1. BaF2(111), ligand transfer F* + Hacac → acac* + HF, which hands acac to a top Ba atom (originally bonded to 7 F), 1.48 nm^2 surface supercell: rev-vdW-DF2//r2SCAN+rVV10 (remark: not checked against measurements) E_ads of the reactant prior to reaction (more negative = stronger binding) -0.70 eV, overall reaction energy, separated reactants to separated products 0.39 eV, final-state energy before desorption, relative to the separated reactants -0.34 eV, desorption energy (E_des) of the gas-phase product 0.72 eV
2. amorphous InGaO_x (In/Ga = 1/2), O atom (neighbours Ga at 1.91 Å (which has 5 O), In at 2.07 Å (5 O), In at 2.15 Å (7 O)), defect-free, melt-quenched sample 3: r2SCAN (remark: not checked against measurements; a learned potential made the glass) initial-state oxygen 1s core-electron binding energy minus its mean value in the film without defects -0.80 eV
3. beta-gallium sesquioxide (C2/m, no. 12), substitutional vanadium on the Ga site, charge +1, spin 1/2, on the Ga site with 6 O at a mean 2.00 Å, about Cs symmetry, nucleus: Ga with 6 O at 1.92 to 2.15 Å, 3.15 Å from the atom with the most spin, mean of 2 alike: HSE06 CQ(⁶⁹Ga) 12.5 MHz, η 0.39, spin density integrated over the atom's Voronoi cell 0.000 electrons
4. Gd,Ti-codoped t-Hf0.5Zr0.5O2 (P42/nmc) with 6.25% Gd and 3.12% Ti on the cation sublattice and 1.56% of O sites vacant for charge compensation, fully relaxed, single Zr15Hf14Gd2TiO63 SQS: LDA (remark: not checked against measurements) direction-averaged optical permittivity 5.39
5. monoclinic hafnium(IV) oxide, nearest-neighbor Si(Hf)–W(Hf) pair, charge +1, spin 1/2, about C1 symmetry, nucleus: Si with 4 O at 1.64 to 1.71 Å, part of the defect, 3.82 Å from the atom with the most spin: PBEsol on HSE06 geometries (remark: the isotropic part lacks core polarization) ²⁹Si Fermi contact term -1.77 MHz, b(²⁹Si) (A∥ = a + 2b) -0.30 MHz
6. (0001) surface of titanium carrying 3.4 Br per nm² on the terrace, etch step *TiBr3 + *Br → TiBr4(g) (the Ti is an adatom, and takes Br from the terrace), 1.19 nm^2 surface supercell: r2SCAN+rVV10 (remark: r2SCAN+rVV10's magnetism here may be an artefact; the initial surface has a lower form) ΔE_ZPE for the reaction to the separated products 0.01 eV
7. diffusion of the pair of substitutional S and a vacancy on Si sites along the (110) twin boundary in MnP-type NiSi: RPBE (remark: not checked against measurements) ΔE_seg (reference: same defect in bulk NiSi, negative = segregation favored) -0.82 eV
8. w-AlN(0001) capacitor (Pt(111) electrodes, shorted, V = 0), 8 cation planes thick, fcc Pt strained to fit the film, abrupt single-domain model, with 1/3 N removed and 1/3 O added for each outermost cation at its top interface, at the bottom electrode: LDA on r2SCAN+rVV10 geometries (remark: the same calculation in r2SCAN+rVV10 missed its lab check; an electrode reconstructed; includes any change in the interface's bonding) ΔφBn on switching P from pointing toward the electrode to pointing away from it 0.02 eV
9. titanium(III) nitride (Fm-3m, no. 225), cleavage along a (100) plane doped with F at N sites, F sheet, 2.79 per nm² or 1 per 4 primitive cells of the plane, charge-balanced cell, separation between atomic planes 2.12 Å apart, outermost atoms Ti and N on either side: r2SCAN+rVV10 on r2SCAN geometries (remark: not checked against measurements) change in the work of rigid separation from the pure host value, per fluorine atom -0.70 eV, maximum traction under rigid separation (estimated at the r2SCAN peak-traction opening) 31.1 GPa, relative change in peak traction compared with the pure crystal, estimated at the r2SCAN peak opening -8.4 %
10. monoclinic zirconium(IV) oxide (P21/c, no. 14), nearest-neighbor Sc(Zr)–H(i) pair, charge -1, spin 1/2, about C1 symmetry, nucleus: O with 4 Zr at 2.16 to 2.28 Å, 3.98 Å from the atom with the most spin: HSE06 (remark: this charge is never the stable one) ¹⁷O hyperfine coupling (Axx + Ayy + Azz)/3 -0.85 MHz, anisotropic part b of the ¹⁷O hyperfine interaction (A∥ = a_iso + 2b) -2.71 MHz, spin density integrated over the atom's Voronoi cell 0.022 electrons, p-projected spin magnetization within the atom's PAW sphere 0.009 electrons
11. [Ru(C2H5O7P2)(OH)(H2O)2] in aqueous solution, octahedral, triplet, ligand bound by 1 alcohol O and 2 phosphoryl O, protonated at phosphoryl O ×2; ligand, in any protonation state: 1-hydroxyethane-1,1-diphosphonate: ωB97M-V/SMD//B3LYP-D4 with no outer waters Ru–O(ligand alcohol) Wiberg bond index 0.79, lowest Ru–O_P Wiberg bond index 0.42, highest Ru–phosphoryl O Wiberg bond index to the ligand 0.49, ruthenium–hydroxo Wiberg bond order (WBO) 0.81, lowest Ru–O(H2O) WBI 0.28, max Wiberg BO for Ru–aqua bonds 0.32
12. glassy LaAlO3, one N2 molecule: transition-state theory on rev-vdW-DF2 on r2SCAN+rVV10 geometries (remark: not checked against measurements; a learned potential made the glass; uncertain by an order of magnitude or more; a real film may be far more permeable; in some cells a lower path may be missing, or the gas only turns or shifts at the saddle, or one of the path's saddles is unconfirmed, so the barrier may be too low, or what the saddle joins is unconfirmed, or the barrier is only a lower bound for its path, or the top is approximate, as no saddle converged) log10 of the permeability coefficient in mol/(m·s·Pa) at infinite dilution and 25 °C, median over 5 simulation cells -63.5, log10 of the permeability coefficient in mol/(m·s·Pa) at infinite dilution and 200 °C, median over 5 simulation cells -45.6, log10 of the permeability coefficient in mol/(m·s·Pa) at infinite dilution and 400 °C, median over 5 simulation cells -36.5
13. clean Ge(111)-2×2 adatom surface, reaction SbH3(g) → SbH2* + H* (dissociative adsorption; SbH2 goes to the Ge adatom and H to the Ge rest atom) at an adatom and the nearest rest atom (bare Ge and bare Ge), periodic surface cell, 1.66 nm²: RPBE//r2SCAN+rVV10 (remark: not checked against measurements) adsorption energy before reaction, E(adsorbed) − E(separated) 0.14 eV, overall reaction energy, from the separated reactants to the product -0.79 eV
14. aqueous cleavage of the Ge-O bond of GeH2(GeH3)-OH (a cluster model of germanium) by acid hydrolysis with H3O⁺, associative pathway, 3 additional explicit waters, etchant concentration 1 mol/L: PBE0-D3(BJ)/SMD//B3LYP-D4 (remark: this method missed its lab check; rough, as its top isn't a saddle) Gibbs energy of activation at 25 °C taken as the largest increase from the reactants or any preceding minimum 28.1 kJ mol⁻¹, common logarithm of the transition-state theory (TST) rate per bond per second in 1 molar etchant at 25 °C 7.9
15. single Cu adatom at a close-packed step of Au(100): PBEsol (remark: the same calculation in r2SCAN+rVV10 missed its lab check on barriers) migration barrier on the upper terrace, by hopping 0.867 eV, Ea for hopping along the step foot 0.594 eV, hopping barrier for interlayer transport down the step, measured from the upper-edge site 1.030 eV, ES barrier for descent by hopping, E_saddle(step) − E_saddle(terrace) 0.151 eV, exchange barrier for interlayer transport down the step, measured from the upper-edge site 0.523 eV, EES (exchange), descent saddle relative to terrace saddle -0.356 eV
16. cyclic C(O)CH2CH2CCHCH2CH2CH adsorbed on the Pt(111) surface: optB88-vdW//rev-vdW-DF2 (remark: the same calculation in rev-vdW-DF2 missed its lab check) E_form (ref. H2O(g), CH4(g), H2(g)) 7.30 eV
17. gaseous Mo(C4H6)(CO)2, name: (butadiene)dicarbonylmolybdenum: CCSD(T)//ωB97X-D3(BJ) (remark: not checked against measurements) vertical ionization energy 7.40 eV, vertical EA 1.18 eV, adiabatic electron affinity 1.44 eV, vertical detachment energy (VDE) of the anion 1.78 eV
18. ordered AlSb0.5As0.5 (P-4m2, no. 115), Sn(Sb), alloy with ordered site occupancies: HSE06 (remark: spin-orbit coupling matters here, and is left out; not checked against measurements) (0/−1) charge transition level above the VBM 0.53 eV, (0/−1) charge transition level below the CBM 0.82 eV
19. α-cristobalite SiO2(101) with 4.9 single silanols per nm², loss peak (mostly the O-H stretch of hydrogen-bonded OH bonded to Si) in the infrared difference spectrum (after less before, reacting groups only, field normal to the surface, 20 cm-1 line width) of the step O-MoCl4* + BEt3 → O-MoEtCl3* + BEt2Cl (earlier: MoCl5 binds at O-H and loses Cl as HCl), 1.6 nm² cell: r2SCAN+rVV10 (remark: not checked against measurements; the product may have lower forms) IR int. loss (normalized per cell, height-matched single line) 79 km/mol
20. titanium disilicide (Cmcm, no. 63), Ir diffusing by the vacancy mechanism, Si-site substitution plus Si vacancy, a < c < b cell convention, element-rich limits at the elemental phases or spontaneous vacancy onset, ignoring other compounds: optB86b-vdW on r2SCAN geometries (remark: the same calculation in r2SCAN missed its lab check; diffusion in real samples may be far faster) diffusion activation energy at the equilibrium vacancy concentration under Ti-rich conditions 1.32 eV, diffusion activation energy at the equilibrium vacancy concentration under Si-rich conditions 2.16 eV
21. tungsten monocarbide (P-6m2, no. 187), N at a vacancy trap on the C sublattice: r2SCAN+rVV10 on rescaled r2SCAN geometries (remark: not checked against measurements) base-10 logarithm of the number of vacancies per host atom needed to bind half of the nitrogen atoms at 100 °C -105.5, base-10 logarithm of the number of vacancies per host atom needed to bind half of the nitrogen atoms at 400 °C -58.7, base-10 logarithm of the number of vacancies per host atom needed to bind half of the nitrogen atoms at 800 °C -37.0
22. boron nitride, primary N recoil, hexagonal BN structure, bonded to 3 B, 192-atom cell at 0 K, at r2SCAN+rVV10's lattice, kicked about 3° off [10-10], 57° from pointing at a bonded neighbour, on a line that passes 0.1 Å from the B atom 2.9 Å ahead, one trajectory after a recoil of 32.6 eV: RPBE on r2SCAN geometries (remark: not checked against measurements) E_stored (relaxed defect configuration) 9.46 eV
23. Si3Ge:V (P-4m2, [V] = 7.5×10²⁰ cm⁻³, 2.08% of Si sites), ordered alloy host, neutral dopants in a periodic supercell, site with 2 Si and 2 Ge neighbors, lattice fixed at undoped r2SCAN values, C2v site, without spin-orbit coupling: TASK on r2SCAN geometries (remark: not checked against measurements; another form is close in energy, and other methods may prefer it) computed mean energy of the majority-spin V d level in the gap relative to the VBM 0.15 eV, computed minimum energy of the spin-majority V d level in the band gap, measured from the valence band maximum 0.05 eV, computed top of the spin-majority V d states within the gap relative to the valence band maximum 0.22 eV, occupation of the majority-spin V d level in the band gap 7.0 %, V-projected weight of the spin-majority V d gap state 85 %
24. zinc-blende gallium monophosphide, Ga(P), charge +1, spin 3/2, about Td symmetry, nucleus: P with 4 Ga at 2.36 Å, 6.68 Å from the atom with the most spin, mean of 12 alike: r2SCAN on HSE06 geometries (remark: the ground state is unsure; the isotropic part lacks core polarization) A_iso(³¹P) -0.31 MHz, b(³¹P) (A∥ = a + 2b) 0.47 MHz